First-principles data

* C₂₀H₆F₈N₆O₆ (P1̄, #2): r²SCAN+rVV10 C24 3.9 GPa, C25 -3.2 GPa, C26 2.9 GPa, C34 7.5 GPa, C35 -1.7 GPa, C36 0.7 GPa
* Sn₄PdRh₃ (Pm, #6): DFT-r2SCAN C44 43.4 GPa, C55 72.7 GPa, C66 93.5 GPa, C15 0.8 GPa, C25 -1.4 GPa, C35 1.7 GPa